## gas-phase dissociative ionization e⁻ + IMe → C5H7N2 (SMILES [CH2]n1[c-][n+](C)cc1) + H⁺ + 2 e⁻, parent molecule: 1,3-dimethylimidazol-2-ylidene
B2GP-PLYP-D3(BJ)//ωB97X-D3(BJ) results
remark: this method's mean absolute error is over its lab check's limit
minimum energy thermochemically required for the reaction at 0 K: 17.55 eV

## fcc iridium (#225), vacancy-assisted diffusion of substitutional Co on Ir sites, path: the lowest for long-range travel
PBEsol results
migration energy: 2.31 eV

## cation-codoped polar orthorhombic HfO<sub>2</sub> containing Ga (12.5% of cation sites) and Ta (12.5% of cation sites), fully relaxed, one Hf<sub>24</sub>Ga<sub>4</sub>Ta<sub>4</sub>O<sub>64</sub> SQS, uniform shift-across (SA) switching path through Pbcm, O passing through the cation planes
HSE06 on r2SCAN+rVV10 geometries results
remark: not checked against measurements
ferroelectric switching energy barrier: 180.2 meV per formula unit

## clean W(110) surface, surface W atom (bonded to H and 10 W; level with the adsorbate-free surface's top heavy atom; one of 2 alike) beside reacted PhSH (split into C6H5S (on W) and H (on W)), 0.88 nm⁻² coverage
PBEsol ΔSCF on r2SCAN+rVV10 geometries results
remark: its lab check passed, but had no case like this; other products may be lower
tungsten 4f7/2 electron binding energy below the Fermi level after calibration against a single experimental peak: 31.17 eV
W 4f7/2 CLS relative to the substrate component: -0.22 eV

## zinc-blende BP (F-43m), Ti on B's site, charge +1, Ti relaxed off the site, no free-carrier scattering, 1e20 defects/cm³
HSE06 (partly with r2SCAN force constants) + T-matrix and Boltzmann transport results
remark: the same calculation in r2SCAN missed its lab check on dopants that give free carriers; from a small supercell, whose images affect the defect strongly
mode-averaged phonon-defect scattering rate at 1.5 THz with only the interatomic force constants (IFCs) perturbed: 0.14 ns⁻¹
mode-averaged phonon-defect scattering rate at 2 THz with only the interatomic force constants (IFCs) perturbed: 0.44 ns⁻¹
mode-averaged phonon-defect scattering rate at 3 THz with only the interatomic force constants (IFCs) perturbed: 2.5 ns⁻¹
mode-averaged phonon-defect scattering rate at 4 THz with only the interatomic force constants (IFCs) perturbed: 9.3 ns⁻¹
mode-averaged phonon-defect scattering rate at 6 THz with only the interatomic force constants (IFCs) perturbed: 120 ns⁻¹
mode-averaged phonon-defect scattering rate at 8 THz with only the interatomic force constants (IFCs) perturbed: 180 ns⁻¹

## the transition state of the gas-phase silylation Ta(CH3)3Cl2 + SiH4 → Ta(SiH3)(CH3)3Cl + HCl, singlet path
ωB97X-D3(BJ) results
breaking tantalum–chlorine bond distance: 3.23 angstrom
MBO(Ta–Cl) for the breaking bond: 0.22
breaking hydrogen–silicon bond distance: 2.17 angstrom
MBO(H–Si) for the breaking bond: 0.07
length of the forming Ta–Si bond: 2.61 angstrom
forming-bond Ta-Si Mayer BO: 0.97

## gas-phase H⁻ elimination from C<sub>2</sub>H<sub>5</sub>Br⁻ (a complex of weakly interacting fragments) to form CH<sub>3</sub>CHBr, parent molecule: bromoethane
ωB97M-V//ωB97X-D3(BJ) results
remark: not checked against measurements
reaction energy for dissociation at 0 K: 3.90 eV

## gas-phase dissociative electron attachment e⁻ + GeMe3(NHtBu) → GeMe2(NHtBu) + CH3⁻
PBE0-D3(BJ)//ωB97X-D3(BJ) results
remark: not checked against measurements
minimum energy thermochemically required for the reaction at 0 K: 3.26 eV